Computed values

clean Cu(111) surface, S atom (bonded to 3 O and C) of intact adsorbed MeSO3H, coverage 1.14 per nm² / r2SCAN on r2SCAN+rVV10 geometries / Bader charge of S (ground state): 3.15 e / Bader charge of S (with the core hole, counting its charge): 2.27 e / adsorbate's gain of Bader electrons with the core hole (which overstates the charge transfer): 0.42
bare NiAl(110), S atom (bonded to H and C, and to Ni of the surface) of intact adsorbed BuSH, coverage 1.08 per nm² / r2SCAN on r2SCAN+rVV10 geometries / Bader charge of S (ground state): 0.01 e / Bader charge of S (with the core hole, counting its charge): -0.15 e / adsorbate's gain of Bader electrons with the core hole (which overstates the charge transfer): 0.62
clean Co(0001) surface, S atom (in C2H5S; bonded to C, and to 3 Co of the surface) of the adsorbed product of the step EtSH → SEt* + H* (EtSH dissociates at a bond to H), coverage 1.19 per nm² / r2SCAN on r2SCAN+rVV10 geometries (remark: the product may have lower forms) / Bader charge of S (ground state): -0.48 e / Bader charge of S (with the core hole, counting its charge): -0.41 e / adsorbate's gain of Bader electrons with the core hole (which overstates the charge transfer): 0.79
germanium, sulfur-hydrogen pair (S<sub>Ge</sub>–H<sub>i</sub>), at the measured lattice, charge +1, atom: S with 3 Ge at 2.39 Å, part of the defect / r²SCAN / Bader charge of S (ground state): -0.79 e
bare (100) face of MgO, S atom (in SH; bonded to H, and to Mg of the surface; accepting an H bond from O) of reacted H2S (split into SH (on Mg) and H (on O)), coverage 0.71 per nm² / r2SCAN on r2SCAN+rVV10 geometries (remark: other products may be lower) / Bader charge of S (ground state): -0.64 e / Bader charge of S (with the core hole, counting its charge): -0.33 e / adsorbate's gain of Bader electrons with the core hole (which overstates the charge transfer): 0.21
clean Ru(0001) surface, S atom (in C6H5S; bonded to C, and to 2 Ru of the surface) of reacted PhSH (split into C6H5S (on Ru) and H (on Ru)), coverage 0.99 per nm² / r2SCAN on r2SCAN+rVV10 geometries (remark: other products may be lower) / Bader charge of S (ground state): -0.18 e / Bader charge of S (with the core hole, counting its charge): -0.23 e / adsorbate's gain of Bader electrons with the core hole (which overstates the charge transfer): 0.88
bare CoSi2(111), ending in a Si-Co-Si trilayer, S atom (in SH; bonded to H, and to Si and Co of the surface) of reacted H2S (split into SH (on Co and Si) and H (on Co)), coverage 0.91 per nm² / r2SCAN on r2SCAN+rVV10 geometries (remark: other products may be lower) / Bader charge of S (ground state): -0.53 e / Bader charge of S (with the core hole, counting its charge): -0.45 e / adsorbate's gain of Bader electrons with the core hole (which overstates the charge transfer): 0.60
nickel monosilicide (Pnma), S at a vacancy trap on the Ni sublattice, S next to 4 Si and 1 Ni / r²SCAN / Bader charge of S: -1.40 e / Bader volume of S: 17.6 Å³
hydroxylated monoclinic ZrO<sub>2</sub> (-111) facet with 4.5 μ-OH groups per nm², S atom (in CH3S; bonded to C, and to Zr of the surface; accepting an H bond from O) of reacted MeSH (split into CH3S (on Zr) and H (on O)), coverage 0.75 per nm² / r2SCAN on r2SCAN+rVV10 geometries (remark: other products may be lower) / Bader charge of S (ground state): -0.56 e / Bader charge of S (with the core hole, counting its charge): -0.29 e / adsorbate's gain of Bader electrons with the core hole (which overstates the charge transfer): 0.31
silicon carbide (F-43m), S_C at the ESF on the (111) plane, charge 0 / r²SCAN (remark: the charge may not stay on the guest) / Bader charge of S (on the site nearest the fault plane): -1.66 e / distance from S to its nearest atom (on the site nearest the fault plane): 2.202 Å / Bader charge of S (far from the fault): -1.68 e / distance from S to its nearest atom (far from the fault): 2.19 Å / relaxation volume (far from the fault): 9.2 Å³
bare Si(100) in the p(2×2) buckled-dimer reconstruction, S atom (bonded to 2 C) of intact adsorbed thiophene, coverage 0.85 per nm² / r2SCAN on r2SCAN+rVV10 geometries / Bader charge of S (ground state): -0.03 e / Bader charge of S (with the core hole, counting its charge): -0.01 e / adsorbate's gain of Bader electrons with the core hole (which overstates the charge transfer): 0.44
amorphous HfO<sub>2</sub> with 6.7 OH groups/nm², S atom (bonded to H and C, and to Hf of the surface) of intact adsorbed PhSH, coverage 0.84 per nm² / r2SCAN on r2SCAN+rVV10 geometries (remark: one small patch, and a learned potential made the glass) / Bader charge of S (ground state): 0.06 e / Bader charge of S (with the core hole, counting its charge): -0.02 e / adsorbate's gain of Bader electrons with the core hole (which overstates the charge transfer): 0.15
bare (110) face of RuAl, S atom (bonded to 2 Ru and Al of the surface) of adsorbed atomic S, coverage 1.00 per nm² / r2SCAN on r2SCAN+rVV10 geometries / Bader charge of S (ground state): -0.75 e / Bader charge of S (with the core hole, counting its charge): -0.63 e / adsorbate's gain of Bader electrons with the core hole (which overstates the charge transfer): 0.88
molybdenite (molybdenum disulfide) (P6<sub>3</sub>/mmc), molybdenum–sulfur divacancy (V<sub>Mo</sub>–V<sub>S</sub>), 2H polytype, at the measured lattice, charge 0, atom: S with 2 Mo at 2.28 Å, part of the defect / r²SCAN / Bader charge of S (ground state): -0.58 e / change in the Bader charge of S (from the perfect crystal): 0.04 e
titanium disilicide (Fddd), S replacing Si at a stacking fault with (001) fault plane, with a shift of 1/4[110], axes b < a < c / r²SCAN / Bader charge of S (on the site nearest the fault plane): -1.15 e / distance from S to its nearest atom (on the site nearest the fault plane): 2.487 Å / Bader charge of S (far from the fault): -1.15 e / distance from S to its nearest atom (far from the fault): 2.473 Å / relaxation volume (far from the fault): -0.9 Å³
W (Im-3m), S on W's site at the top of the slip by 1/2[1-11] on (110) / r²SCAN / Bader charge of S (on the site nearest the fault plane): -1.10 e / distance from S to its nearest atom (on the site nearest the fault plane): 2.382 Å / Bader charge of S (far from the fault): -0.98 e / distance from S to its nearest atom (far from the fault): 2.481 Å / relaxation volume (far from the fault): -1.3 Å³
2H-tungsten disulfide, carbon-hydrogen pair (C<sub>S</sub>–H<sub>i</sub>), 2H polytype, at the measured lattice, charge -1 / r²SCAN / Bader charge of S (mean over 4 atoms 4.5 Å from the defect's centre): -0.71 e
copper dialuminide (I4/mcm), diffusion of interstitial sulfur, at the highest saddle for diffusion along [001], S next to 5 Al and 4 Cu / r²SCAN / Bader charge of S: -1.82 e / Bader volume of S: 21.8 Å³
rhenium (P6<sub>3</sub>/mmc), sulfur on a rhenium site at an I2-type (0001) stacking fault / r²SCAN / Bader charge of S (on the site nearest the fault plane): -0.78 e / distance from S to its nearest atom (on the site nearest the fault plane): 2.442 Å / Bader charge of S (far from the fault): -0.79 e / distance from S to its nearest atom (far from the fault): 2.419 Å / relaxation volume (far from the fault): 0.5 Å³
clean Rh(111) surface, S atom (bonded to 3 Rh of the surface) of reacted H2S (split into S (on Rh) and 2 × H (on Rh)), coverage 1.01 per nm² / r2SCAN on r2SCAN+rVV10 geometries (remark: other products may be lower) / Bader charge of S (ground state): -0.22 e / Bader charge of S (with the core hole, counting its charge): -0.31 e / adsorbate's gain of Bader electrons with the core hole (which overstates the charge transfer): 1.09
pristine surface of amorphous InGaZnO<sub>4</sub>, S atom (bonded to 2 H, and to Ga of the surface; donating an H bond to O) of intact adsorbed H2S, coverage 0.86 per nm² / r2SCAN on r2SCAN+rVV10 geometries (remark: one small patch, and a learned potential made the glass; at best metastable, as a reacted form is lower) / Bader charge of S (ground state): -0.05 e / Bader charge of S (with the core hole, counting its charge): -0.11 e / adsorbate's gain of Bader electrons with the core hole (which overstates the charge transfer): 0.30
molybdenum (Im-3m), S–vacancy complex, S next to 13 Mo / r²SCAN / Bader charge of S: -1.03 e / Bader volume of S: 16.2 Å³
amorphous SiO2 with 4.1 OH per nm², S atom (in CH3O3S; bonded to 3 O and C) of the adsorbed product of the step OH* + MeSO3H → O3SMe* + H2O, coverage 0.69 per nm² / r2SCAN on r2SCAN+rVV10 geometries (remark: one small patch, and a learned potential made the glass; the surface is metastable, as it has a lower form; the product may have lower forms) / Bader charge of S (ground state): 3.17 e / Bader charge of S (with the core hole, counting its charge): 2.36 e / adsorbate's gain of Bader electrons with the core hole (which overstates the charge transfer): 0.11
gaseous sulfuryl chloride (SO2Cl2), S atom (bonded to 2 O and 2 Cl), isolated molecule / r2SCAN on r2SCAN+rVV10 geometries / Bader charge of S (ground state): 2.86 e / Bader charge of S (with the core hole, counting its charge): 2.18 e